compound & case & method & remark & E(+1/0) − EV, with EV of amorphous Si₃N₄ [eV] & E(0/-1) − EV, with EV of amorphous Si₃N₄ [eV] \\
\hline
N vacancy with added S near the SiO₂/Si₃N₄ interface & depth in a-SiO₂ = 1.1 Å, relative to interface 1 & TASK & one site in one model; a metastable level in HSE06; the same calculation in HSE06 missed its lab check & 2.42 & 2.31 \\